Hf2Pt3S7Se3 (space group Cm); rVV10; lowest zone-center optical phonon frequency (negative if imaginary): 25.23 cm⁻¹
trigonal potassium scandium tantalum oxide K3ScTa2O9 (space group P-3m1), V(Ta)⁰ defect, 30-atom cell; DFT-HSE06; density of electronic states g(E) within roughly 0.4 eV on either side of the Fermi level: 0.355 states/eV per atom
orthorhombic Ge1 Sc1 Te4 (space group Cmc2_1), freestanding sheet, 2 layers; DFT (LDA); density of electronic states g(E) within roughly 0.2 eV on either side of the Fermi level: 0.407 states/eV per atom
orthorhombic magnesium cadmium telluride MgCdTe2 (space group Fdd2); DFT-r2SCAN; V/N: 34.5 Å3/atom
tetragonal copper chromium selenide CuCr2Se4 (space group I4_1/amd), Ga(Cu) defect, 1 in 4; PET-OMat-S (machine-learned potential); substitution energy: -0.79 eV
Hf5Ti2C7 (space group P-1); DFT-HSE06; density of electronic states g(E) within roughly 0.4 eV on either side of the Fermi level: 0.100 states/eV per atom
CaBi2O4 (space group C2/m); DFT-HSE06; calculated band-gap energy: 2.98 eV
monoclinic double perovskite MgLa2HfO6, S(O) defect (site 1 of 3), 1 in 24; DFT-r2SCAN (remark: doubtful: the cell isn't fully relaxed); substitution energy: 4.02 eV
MgZn4O5 (space group Immm); SevenNet-l3i5 (machine-learned potential); lowest zone-center optical phonon frequency (negative if imaginary): 105.4 cm⁻¹
tetragonal intermetallic MgLaSn (space group I4/mmm), (100) surface, 6.8 Å film; DFT-HSE06; calculated band-gap energy: 0.00 eV
celestine (strontium sulfate) (space group Pnma), (001) surface, 3.4 Å film; DFT-r2SCAN; surface energy γ: 0.50 J m-2
monoclinic In8 S2 Se5 Te1 (space group Pm), freestanding sheet, 1 layer; BEEF-vdW (remark: doubtful); EA: 4.53 eV
TaHf2S4Se2 (space group Cm); HISS; calculated band-gap energy: 0.00 eV
BaCu2Se2 (space group P-3m1), (11-20) surface, 8.3 Å film; PBEsol+D3 (remark: doubtful: it includes the strain energy of another functional's geometry); surface energy γ: 0.50 J m-2
tetragonal intermetallic BaMg3La2 (space group P4/mmm), (101) surface, 11.4 Å film; BLYP; surface energy γ: 0.65 J m-2
trigonal hafnium zirconium nitride HfZrN (space group P3m1), (11-20) surface, 8.1 Å film; DFT-HSE06; electron work function: 2.98 eV
SrFe2OS2 (space group Pmmn), Ga substituting for Fe, 12.5% Ga; MGGAC (remark: not the ground state); density of electronic states g(E) within roughly 0.4 eV on either side of the Fermi level: 0.236 states/eV per atom; spin polarization near E_F: -99.99 %; net spin magnetisation per cell: 27 μ_B; largest on-site spin moment: 3.519 μ_B
Ag2V3S6Se (space group P-62m), (10-10) surface, 14.1 Å film; MS-PBEl; electron work function: 4.64 eV
hexagonal intermetallic SrLaIn (space group P6_3/mmc), (10-10) surface, 9.7 Å film; DFT-PBEsol; electron work function: 3.25 eV
orthorhombic intermetallic FeCoNi6 (space group Cmcm); DFT-r2SCAN; density of electronic states g(E) within roughly 0.4 eV on either side of the Fermi level: 0.856 states/eV per atom; spin polarization near E_F: -69.04 %; largest on-site spin moment: 3.190 μ_B; mixing energy relative to CoNi3 and FeNi3 in the I4/mmm structure: 0.654 meV atom⁻¹
monoclinic Pt3 S1 Se3 Te2 (space group Cm); HSE06+D3(BJ); density of electronic states g(E) within roughly 0.4 eV on either side of the Fermi level: 0.137 states/eV per atom
PdF4 (space group Fdd2), O substituting for F (1-fold site), 12.5% O; DFT-PBEsol; calculated energy gap between occupied and unoccupied states: 0.000 eV
orthorhombic intermetallic Sc5Co2Au (space group Fmmm), Cu(Au) defect, 1 in 4; DFT-PBEsol; substitution energy: 1.56 eV
Pd1 Pt1 Se1 Te3, V(Se)⁰ defect in a sheet, 24-atom cell; HISS+SOC (remark: doubtful); electron work function: 5.80 eV